First-principles data

Calculations on Ba3FeO5 (Pnma) with r2SCAN+U yield a net moment of 0.0 μB per atom.
Calculations on Ti3Pd2Zn (Pmmm, no. 47) with DFT (r2SCAN) yield a net moment of 0.0 μB per atom.
With DFT (r2SCAN), we obtain for FeCoB2 (Amm2) a net moment of 0.0 μB per atom.
With DFT (r2SCAN), we obtain for antiperovskite Ce3AlN (Pm-3m, no. 221) a net moment of 0.5 μB per atom.